compound & symmetry & case & method & remark & result \\
\hline
Co$_{6}$ZnGaGe$_{4}$ & P6/mmm & - & AM05 & doubtful: it includes the strain energy of another functional's geometry & ΔH$_{f}$ -0.3 eV atom⁻¹ \\
InPtPd$_{2}$ & P4/mmm & - & r2SCAN & - & density of electronic states g(E) within roughly 0.2 eV on either side of the Fermi level 0.722 states/eV per atom; average Fermi velocity 3.951 10⁵ m/s; orientationally averaged unscreened plasma frequency 5.280 eV; ħω_p,ab 5.042 eV; c-axis Drude plasma frequency 5.726 eV; directionally averaged resistivity–mean free path product 10.32 10⁻¹⁶ Ω m² \\
HfZr2TiN4 & Pmm2 & - & PBEsol & - & atomic volume 11 Å3/atom \\
MgScAu$_{2}$ & P4/mmm & - & PBEsol & - & lowest zone-center optical phonon frequency (negative if imaginary) 65.60 cm^-1; phonon resistivity ρ$_{ph}$ perpendicular to c at T = 300 K 14.38 uOhm cm; phonon contribution to the c-axis resistivity at 300 K 11.72 uOhm cm; electron-phonon mass enhancement parameter λ 0.438; electron mean free path (EMFP) at 300 K 7.676 nm \\
MoNi$_{3}$Zn$_{2}$ & P4/mmm & - & r2SCAN & - & phonon resistivity ρ$_{ph}$ perpendicular to c at T = 300 K 14.51 uOhm cm; phonon contribution to the c-axis resistivity at 300 K 13.71 uOhm cm; electron-phonon mass enhancement parameter λ 0.303; electron mean free path (EMFP) at 300 K 8.388 nm \\
In$_{3}$SbSe$_{2}$ & I4/mmm & +1.6% axial strain in the [110] direction & r²SCAN-L & - & atomic volume 27 Å3/atom \\
InGaAlAs$_{3}$ & Cm & - & vdW-DF-cx & - & electron effective mass 0.04 m_0 \\
LaScSb & I4/mmm & - & PBEsol & - & atomic volume 28 Å3/atom \\